| Crystal | Space group | System | Functional | Remark | Result |
|---|---|---|---|---|---|
| monoclinic gallium(III) oxide | - | point defect C_O, charge 0, on the O site with 3 Ga at 1.84 to 1.94 Å, atom: C with 1 O at 1.62 Å and 3 Ga at 1.94 to 1.97 Å, part of the defect | DFT-r2SCAN | - | ground-state Bader charge of C -0.79 e |
| NH₂/NH-terminated amorphous Si₃N₄ (4.3 NH₂/nm², 4.3 NH/nm²) | - | reaction RuO4 → RuO4* (in which the surface's Si-N bond parts) at a full inhibitor layer of pivalic acid (bound by tBuCOOH + NH2* → C5H9O2* + NH3; 3.4 per nm²), 1.16 nm² of surface per supercell | rev-vdW-DF2//r²SCAN+rVV10 | not checked against measurements; a structure isn't fully relaxed; from a constrained structure, not a true saddle; its edge-sharing tetrahedra may be unusually reactive; one patch of a glass that a learned potential made; other bonds change too; the slab has a lower form | transition-state level, with the zero of energy at the separated reactants 3.94 eV; change in transition-state energy on inhibition, inhibited minus uninhibited, most favourable site on each surface 3.61 eV |
| Mg3Pt2Al | Fd-3m | r2SCAN structure | r²SCAN + spin-orbit coupling | - | resistivity–mean free path product, constant-λ approximation 19.4 ×10⁻¹⁶ Ω m² |
| CoSi₂ (cobalt disilicide) | Fm3̄m | freestanding [100]-oriented nanowire, 1.2 nm in diameter,, 48 atoms per unit cell, composition Co₁₆Si₃₂ | RPBE on rescaled r²SCAN geometries | functionals differ widely on its moments; its moments gain little, and may vanish with more k-points | maximum magnetic moment per atomic site 0.00 μ_B |
| c-boron nitride | - | point defect Cl_N | r²SCAN with HSE06 band edges | an unsure finite-size correction; such peaks were too low in GaN | PL peak position for radiative hole capture by the +1 charge state 3.59 eV |
| Si(OSiH₃)₂(OH)-OSiH₃ + 2 HF reaction (aqueous, Si-O cleavage, SiO₂ cluster model) | - | 3 additional explicit water molecules, 1 M preassociated etchant, associative pathway | ωB97M-V/SMD//B3LYP-D4 | this method missed its lab check | ΔG‡(25 °C, largest rise from reactants or any earlier minimum) 63.4 kJ mol⁻¹; log10(k_Eyring/s⁻¹) per bond at 25 °C with 1 mol/L pre-associated etchant 1.7 |
| TiCp2Cl2 adsorbed on α-cristobalite SiO2(101) with 4.9 single silanols per nm² | - | molecular adsorption, coverage 0.61 nm⁻² | r²SCAN+rVV10 | - | sum of the net atomic Bader charges over the adsorbate 0.07 e; VL shift upon adsorption -1.06 eV |
| F-atom loss on electron ionization of gaseous VOF₃ (products: VOF₂⁺ + F + 2 e⁻) | - | - | PBE0-D3(BJ)//ωB97X-D3(BJ) | not checked against measurements | minimum energy thermochemically required for the reaction at 0 K 15.21 eV |
| a-InGaZnO₄ (cooling rate 3 K/ps) | - | In atom (bonded to 5 O; 3.72 Å from the defect) at interstitial H (charge -1; as H on metal; nearest metals Zn at 1.6 Å, Zn at 1.8 Å, Ga at 2.8 Å, Ga at 3.0 Å and In at 3.1 Å) | DFT-r2SCAN | not checked against measurements; a learned potential made the glass; usually not the lowest form at this charge; without the cell's charged background, about 0.2 eV higher per unit of positive charge; with the core hole its sign may differ | In 1s binding energy shift without final-state effects, relative to the In average in the defect-free film 0.00 eV; In 1s binding energy shift in the initial-state approximation, relative to the same atom without the defect 0.05 eV |
| the gas-phase ion-pair formation e⁻ + Pd(acac)2 → Pd(acac)⁺ + acac⁻ + e⁻ | - | acac: acetylacetonato | B2GP-PLYP-D3(BJ)//ωB97X-D3(BJ) | not checked against measurements | minimum energy thermochemically required for the reaction at 0 K 8.31 eV |
| unmodified rhodium (111) | - | ordered monolayer of the thiol C8H18S (R-SH → RS* + ½ H2, R = octyl), 2-molecule cell, 4.6 molecules/nm² | r²SCAN+rVV10 on rev-vdW-DF2 geometries | this kind of calculation missed its lab check; such changes were mostly too negative | work function shift ΔΦ on coating -1.66 eV |
| intermediate in the aqueous cleavage of the Si-N bond of Si(OH)3-NH2 (a cluster model of silicon nitride) by H2SO4 | - | 3 further explicit waters, etchant at 1 mol/L, its parts already together, associative path; at this point: adduct | ωB97M-V/SMD//B3LYP-D4 | - | Wiberg bond index of the Si–N bond to the leaving group 0.44; net atomic charge of the silicon centre from intrinsic atomic orbitals 1.86 e; IAO charge on the leaving N -0.76 e |
| perovskite CaTiO3 | - | (110) film at 0% biaxial strain, space group P-1 | DFT (LDA) | not checked against measurements | E(strained) − E(stress-free) 3.7 meV per formula unit; mean in-plane stress (positive for tension) -0.2 GPa |
| w-AlN:Sc with Sc at 50% of cation sites | - | (0001) epitaxial film, -3% biaxial strain, alloy modeled by one Al₂₄Sc₂₄N₄₈ SQS | r²SCAN+rVV10 | - | mean net Bader charge of Al 2.49 e; mean net Bader charge of Sc 1.87 e; mean net Bader charge of N -2.18 e |
| hydrogen-passivated silicon (110) surface outside the reaction site | - | reaction Si3H8(g) → Si2H5* + SiH3* (dissociative adsorption) at two bonded surface atoms (bare Si and bare Si), slab model with a 1.25 nm² lateral cell | transition-state theory on HSE06-D3(BJ)//r²SCAN+rVV10 with a CCSD(T) cluster correction | r2SCAN+rVV10 missed its lab check on barriers; a lower path may exist | log10 r (r in s⁻¹ per free site), from the gas phase at 1 Torr and 400 °C 0.4; log10 r (r in s⁻¹ per free site), from the gas phase at 1 Torr and 600 °C 0.4; log10 r (r in s⁻¹ per free site), from the gas phase at 1 Torr and 800 °C 0.4; log10 r (r in s⁻¹ per free site), from the gas phase at 1 Torr and 1000 °C 0.5; log10 k (s⁻¹) for barrier crossing from the adsorbed state, 400 °C 8.3; log10 k (s⁻¹) for barrier crossing from the adsorbed state, 600 °C 9.2 |
| Sn₄Sr | Cmcm | relaxed using the r2SCAN functional, a the shortest axis and b the longest | DFT-HSE06 | - | average carrier speed at the Fermi level 9.55 ×10⁵ m/s |
| the aqueous cleavage of the Si-Br bond of Si(SiH3)3-Br (a cluster model of silicon after a halogen's etch) by HF | - | 1 further explicit water, etchant at 1 mol/L, associative path | r²SCAN-D4/SMD//B3LYP-D4 | this method missed its lab check | relative Gibbs energy of the pre-reactive complex (25 °C, separated reactants as zero) 33.4 kJ mol⁻¹; Gibbs free energy of the first transition state (Si-F bond formation and H transfer) relative to the separated reactants at 25 °C 35.3 kJ mol⁻¹; Gibbs free energy of the intermediate (adduct) relative to the separated reactants at 25 °C 36.1 kJ mol⁻¹; product-complex free energy at 25 °C, referenced to the free reactants 23.6 kJ mol⁻¹ |
| initially bare Si0.5Ge0.5(100), with buckled dimers (p(2×2)), after adsorbing 4.9 HF per nm² | - | reaction HF(g) → HF(surface, split or whole), periodic surface cell, 1.23 nm² in area | HSE06//r²SCAN+rVV10 | r2SCAN+rVV10 missed its lab check on metals; a rebuilt layer, which a real surface needn't reach; one random arrangement of the alloy | average ΔE of reaction over the coverage range from zero to the present coverage -2.18 eV; avg. reaction energy, initial coverage 3.3 nm⁻², final coverage as stated -1.46 eV |
| Si₂H₆_ads → 2 SiH₃_ads on TiSi(210) (Si termination, b < c < a) | - | - | RPBE//rev-vdW-DF2 | not checked against measurements; an adsorbate has partly split | surface reaction energy ΔE, each adsorbate in its own cell -0.02 eV |
| gas-phase dissociative electron attachment e⁻ + MoCl3(OiPr) → MoCl2(OiPr) + Cl⁻ | - | - | PBE0-D3(BJ)//ωB97X-D3(BJ) | not checked against measurements | minimum energy thermochemically required for the reaction at 0 K -0.09 eV |
| an extra Au atom in amorphous Ta4N5 | - | relaxed from the largest voids, mean over sites | RPBE on r²SCAN geometries | not checked against measurements; a learned potential made the glass; the glass settled further at some sites | incorporation energy with respect to bulk Au 1.13 eV |
| gas-phase ion-pair formation e⁻ + TaCl4(OSiMe3) → TaCl3(OSiMe3)⁺ + Cl⁻ + e⁻ | - | - | PBE0-D3(BJ)//ωB97X-D3(BJ) | not checked against measurements | minimum energy thermochemically required for the reaction at 0 K 6.57 eV |
| non-crystalline In-Zn oxide of metal composition In:Zn = 1:3 | - | Zn atom (bonded to 4 O; 2.64 Å from the defect) at an O vacancy (charge +2; the missing O was bonded to 4 Zn; nearest metals Zn at 2.4 Å, Zn at 2.5 Å, Zn at 2.6 Å, Zn at 2.6 Å and Zn at 3.3 Å) | DFT-r2SCAN | such values missed their lab check; a learned potential made the glass; includes a lasting rearrangement of the glass; the sign means little, as η is near 1 | C_Q(⁶⁷Zn) -22.5 MHz; EFG tensor asymmetry 0.90 |
| cubic diamond (carbon) | - | point defect Cl_C, most stable configuration of each charge state | DD-r²SCAN | the spin is unsure | relaxation volume for q = +1, E_F at the VBM 11.2 Å³; trace of the relaxation volume tensor for q = +1, E_F at the CBM 12.1 Å³; biaxial strain coefficient of the defect formation energy ((001) plane, tensile positive), lowest value over all orientations, charge state +1, Fermi energy at the valence-band edge -616 meV/%; biaxial strain coefficient of the defect formation energy ((001) plane, tensile positive), highest value over all orientations, charge state +1, Fermi energy at the valence-band edge -526 meV/%; minimum ∂E_form/∂ε over orientations, uniaxial tension along [110] with lateral relaxation, charge state +1, Fermi level at E_v -341 meV/%; formation energy change per unit tensile strain under [110] uniaxial stress, highest value over orientations, q = +1, E_F at the valence band maximum -180 meV/% |